Computed values

[GGA-PBEsol] Cl₂INa₃ (space group P-3m1), (10-10) face, 11.0 Å thick film: electron affinity χ = 2.60 eV
[GGA-PBEsol] S₃SiZn (space group Cc), (010) face, 22.2 Å thick film: electron affinity χ = 4.30 eV
[AM05] ordered In₀.₅Sc₀.₅N (space group P3m1), (11-20) face, 5.3 Å thick film: electron affinity χ = 3.17 eV
[rev-vdW-DF2] MoSeTe (space group P6₃mc), sheet, 3 ML (remark: doubtful): electron affinity χ = 5.51 eV
[r2SCAN meta-GGA] AlAs₃Ga₂ (space group P3m1), (11-20) face, 6.0 Å thick film: electron affinity χ = 4.83 eV
[r²SCAN+rVV10] β-OPb (space group Pbcm), sheet, 3 ML: electron affinity χ = 2.37 eV
[optB88-vdW] ZrO2 (space group Pca21), (100) surface, 7.9 Å film: electron affinity χ = 3.79 eV; vs observed: ZrO2 (phase not stated): electron affinity = 2.4 eV
[DFT-LDA] ordered PbTe₀.₅S₀.₅ (space group P4/mmm), (110) face, 9.4 Å thick film: electron affinity χ = 4.39 eV
[DFT-LDA] delta-Cl₂Zn, (100) face, 12.8 Å thick film: electron affinity χ = 4.29 eV
[DFT-LDA] ordered GeSe₀.₇₅Te₀.₂₅ (space group Cmc2₁), sheet, 2 ML (remark: doubtful): electron affinity χ = 3.91 eV
[HSE06@PBE] CuPt-ordered GaP₀.₅As₀.₅, (11-20) face, 7.8 Å thick film: electron affinity χ = 3.79 eV
[GGA-PBEsol] ordered AlTe₀.₅Se₀.₅, sheet (remark: doubtful): electron affinity χ = 3.74 eV